Compound; Space group; System; Method; Remark; Result
ordered K0.5Na0.5; No. 221; -; PBEsol; doubtful; Hill-averaged Poisson ratio 0.313
MgGeN2; No. 166; -; PBE+D3(BJ); without LO-TO splitting; highest Γ-point phonon frequency 667 cm-1
MoAg2; No. 71; -; PET-OMat-S (machine-learned potential); -; "modulus of rigidity (Hill average) 36.00 GPa; Hill-averaged Young's modulus 99.30 GPa; Hill-averaged Poisson ratio 0.379; isotropic aggregate VP 4.240 km/s; transverse sound velocity vt of the polycrystalline aggregate 1.872 km/s; Debye characteristic temperature from elastic data 245.7 K"
fluorite-type NbH2; No. 225; +1.2% uniaxial strain along [001]; r2SCAN; without LO-TO splitting; highest Γ-point phonon frequency 1288 cm-1